Formula & Symmetry & Case & Method & Result \\
\hline
ScCoZn & Imma & -2% biaxial strain in the (100) plane & r2SCAN & density of states within about 0.2 eV of the Fermi level 0.695 states/eV per atom; energy relative to the unstrained cell 8.211 meV/atom; mean in-plane stress, positive in tension -4.402 GPa \\
Ti3Pd2PtIn3 & P-62m & +1.2% uniaxial strain parallel to [0001] & HISS & density of states within about 0.2 eV of the Fermi level 0.244 states/eV per atom; spin polarisation near the Fermi level -61.87 %; largest spin moment on one atom 1.054 μB \\